DFT results

vacant O site near the boundary between Al2O3 and In0.5Ga0.5As(110), 4.2 Å into the amorphous Al2O3 from interface 2, the lower (110) face of In0.5Ga0.5As against Al2O3, at a site bonded to 3 Al | r2SCAN meta-GGA (remark: one site in one model; one charge is only metastable; includes a wider rearrangement of the stack; a lower structure may be missing; the same calculation in HSE06 missed its lab check) | transition level above valence band of In0.5Ga0.5As (+2/+1): 0.66 eV | transition level above valence band of In0.5Ga0.5As (+2/0): 0.48 eV